Simulation summary

formula, case, functional, remark, F 1s XPS chemical shift referenced to the F atom bonded to W in the free WF6 molecule [eV]
clean amorphous Al2O3 surface, "F atom (bonded to W, and to Al of the surface; one of 2 alike) of intact adsorbed WF6, coverage 0.90 per nm²", HSE06 ΔSCF on r2SCAN+rVV10 geometries, "not checked against measurements; one small patch, and a learned potential made the glass; partly dissociated, with a bond stretched by over 18%; at best metastable, as a reacted form is lower", -1.15